First-principles data

| Formula | System | Functional | Remark | Theoretical mean energy of the minority-spin Ge p level in the gap (above the valence band edge) [eV] | Theoretical bottom of the minority-spin Ge p level in the gap (above the valence band edge) [eV] | Theoretical top of the minority-spin Ge p level in the gap (above the valence band edge) [eV] | Filling of the minority-spin Ge p level in the gap [%] | Share on Ge of the minority-spin Ge p level in the gap [%] |
|---|---|---|---|---|---|---|---|---|
| GaN:Ge (P63mc, [Ge] = 1.2×10²¹ cm⁻³, 2.78% of N sites) | periodic array of neutral dopants, at the undoped r2SCAN lattice, no spin-orbit coupling | r²SCAN | not checked against measurements; the valence band edge is ill-defined | 1.02 | 0.67 | 1.51 | 67 | 30 |